Calculated properties

At the DFT (r2SCAN) level, titanium palladium carbide (Ti$_{2}$PdC) in P6$_{3}$/mmc, hexagonal shows a permittivity at 633 nm (ε1) of 4.6 and a permittivity at 633 nm (ε2) of 14.

At the r²SCAN+rVV10 level, Ba2AlSbAs in P21/m shows a permittivity at 633 nm (ε1) of 7.2 and a permittivity at 633 nm (ε2) of 6.0.

At the DFT (r2SCAN) level, barium palladium silicide (BaPdSi$_{4}$) in C2/m, monoclinic shows a permittivity at 633 nm (ε1) of 5.6 and a permittivity at 633 nm (ε2) of 22.

According to DFT (r2SCAN), Ca$_{3}$Zn$_{2}$Ga$_{4}$ intermetallic in C2/m, monoclinic has a permittivity at 633 nm (ε1) of -3.9 and a permittivity at 633 nm (ε2) of 19.

At the DFT (r2SCAN) level, Cu$_{5}$Au$_{2}$Zn intermetallic in I4/mmm, tetragonal shows a permittivity at 633 nm (ε1) of -14 and a permittivity at 633 nm (ε2) of 5.6.

According to DFT (r2SCAN), Ca$_{2}$N$_{2}$F in C2/c, monoclinic has a permittivity at 633 nm (ε1) of 2.2 and a permittivity at 633 nm (ε2) of 0.21.

At the DFT (r2SCAN) level, calcium platinum gallium germanide (Ca$_{3}$PtGa$_{3}$Ge$_{2}$) in P$\bar{6}$2m, hexagonal shows a permittivity at 633 nm (ε1) of 6.1 and a permittivity at 633 nm (ε2) of 25.

At the DFT (r2SCAN) level, Sc$_{6}$Ge$_{2}$PS$_{3}$ in C2/m, monoclinic shows a permittivity at 633 nm (ε1) of 4.7 and a permittivity at 633 nm (ε2) of 13.

According to DFT (r2SCAN), Hf3Rh2Si3 in Cmcm has a permittivity at 633 nm (ε1) of 4.8 and a permittivity at 633 nm (ε2) of 19.

At the DFT (r2SCAN) level, SmPdHg intermetallic in P$\bar{6}$2m, hexagonal shows a permittivity at 633 nm (ε1) of -1.7 and a permittivity at 633 nm (ε2) of 15.

At the DFT (r2SCAN) level, lanthanum rhodium germanide (La$_{3}$Rh$_{7}$Ge$_{2}$) in R$\bar{3}$m, rhombohedral shows a permittivity at 633 nm (ε1) of -5.8 and a permittivity at 633 nm (ε2) of 25.

At the DFT (r2SCAN) level, Zr$_{5}$CuPb$_{3}$ intermetallic in P6$_{3}$/mcm, hexagonal shows a permittivity at 633 nm (ε1) of 8.8 and a permittivity at 633 nm (ε2) of 17.

At the DFT (r2SCAN) level, La$_{3}$In$_{2}$Ga intermetallic in P$\bar{3}$m1, trigonal shows a permittivity at 633 nm (ε1) of -2.3 and a permittivity at 633 nm (ε2) of 23.

According to DFT (r2SCAN), HfPdCu$_{4}$ intermetallic in F$\bar{4}$3m, cubic has a permittivity at 633 nm (ε1) of 15 and a permittivity at 633 nm (ε2) of 24.

At the DFT (r2SCAN) level, Ti$_{2}$CTe in R3m, rhombohedral shows a permittivity at 633 nm (ε1) of 4.2 and a permittivity at 633 nm (ε2) of 16.

At the DFT (r2SCAN) level, LaY$_{2}$Al$_{6}$ intermetallic in P6/mmm, hexagonal shows a permittivity at 633 nm (ε1) of 4.6 and a permittivity at 633 nm (ε2) of 25.

At the r²SCAN+U level, AgNi3O2F6 in P-3m1 shows a permittivity at 633 nm (ε1) of -0.09 and a permittivity at 633 nm (ε2) of 4.5.

At the DFT (r2SCAN) level, W3Rh5 in Amm2 shows a permittivity at 633 nm (ε1) of 4.6 and a permittivity at 633 nm (ε2) of 38.

According to DFT (r2SCAN), yttrium cobalt germanide (Y$_{2}$CoGe$_{4}$) in Amm2, orthorhombic has a permittivity at 633 nm (ε1) of 8.8 and a permittivity at 633 nm (ε2) of 19.

According to DFT (r2SCAN), Hf3Ag2In3 in Immm has a permittivity at 633 nm (ε1) of 3.0 and a permittivity at 633 nm (ε2) of 24.

According to DFT (r2SCAN), Y$_{6}$C$_{2}$SeS$_{3}$ in C2/m, monoclinic has a permittivity at 633 nm (ε1) of 5.2 and a permittivity at 633 nm (ε2) of 4.1.

At the DFT (r2SCAN) level, Hf$_{4}$NiPd intermetallic in P4/mcc, tetragonal shows a permittivity at 633 nm (ε1) of -7.3 and a permittivity at 633 nm (ε2) of 19.

According to DFT (r2SCAN), titanium tantalum boride (Ti$_{2}$Ta$_{3}$B$_{6}$) in Cmmm, orthorhombic has a permittivity at 633 nm (ε1) of 1.8 and a permittivity at 633 nm (ε2) of 23.

According to DFT (r2SCAN), yttrium gallium silicide (Y$_{6}$GaSi$_{2}$) in Immm, orthorhombic has a permittivity at 633 nm (ε1) of 1.5 and a permittivity at 633 nm (ε2) of 19.